Compound	Space group	System	Method	Remark	Surface energy [J/m²]
Li3Ta8Ir8Al3Sn5 (100)	Pmm2, orthorhombic	-	PBEsol	may be polar	2.4
half-Heusler titanium cobalt antimonide (110)	-	spin polarisation off	r²SCAN+rVV10	-	2.2
LiAgZn4Al2O8 (001)	P2_1, monoclinic	-	r²SCAN	-	1.0
CuAl3PN5	I-42m	(107) surface	r²SCAN+rVV10	may be polar	2.7
ScFeOs2Al2 (11-22)	P-3m1, trigonal	-	r²SCAN	-	2.2
Ac3Cu4Ge4	Immm	(114) surface	r²SCAN	-	1.0
Zr4BN	C2/m	(201) surface	r²SCAN	-	1.9
osmium digermanide (111)	C2/m, monoclinic	-	r²SCAN+rVV10	-	1.7
calcium orthovanadate (02-21)	R-3c, rhombohedral	-	r²SCAN	perhaps lowered by a distortion	1.0
BaScN3 (001)	Cmme, orthorhombic	-	r²SCAN+rVV10	-	0.5
Hf2Ni2InSb (102)	I-42d, tetragonal	spin polarisation off	r²SCAN	-	2.0
VW2B4	Immm	(017) surface	r²SCAN	-	2.8
Ba2NiPd2PtTl2In2	Pm	(101) surface, no spin	r²SCAN	-	0.7
Ni(BF4)F (314)	I-4, tetragonal	-	r²SCAN+U+rVV10	-	0.5
Ca3MgTe4 (01-15)	R-3m, rhombohedral	-	r²SCAN+rVV10	-	0.5
Sc3BO2	P63/mmc	(10-13) surface	r²SCAN	-	0.4
Al3SbP2 (114)	I-4m2, tetragonal	-	r²SCAN+rVV10	-	1.1
ZnAlAsTe	P-421m	(100) surface	r²SCAN	-	0.6
Ta3Co2Sb2 (001)	I4/mmm, tetragonal	-	r²SCAN	-	0.1
MgPt2Al (211)	Fm-3m, cubic	-	r²SCAN	-	1.4
CsLa27As26 (110)	Pm-3m, cubic	-	r²SCAN+rVV10	perhaps lowered by a distortion	0.8
yttrium metaborate (010)	Cccm, orthorhombic	-	r²SCAN+rVV10	-	0.4
Ta4Pt5Ge5 (101)	I-4, tetragonal	-	r²SCAN	may be polar	2.0
C14 ZrOs2 (10-10)	-	-	r²SCAN	-	2.9